HgCdB4O8 (space group P-4, No. 81) by DFT (r2SCAN) → shear modulus of elasticity 85 GPa, Young's modulus E 223 GPa
Cs3InSn4 (space group Cmc21) by DFT (r2SCAN) → magnetic moment per atom 0.00 μ_B/atom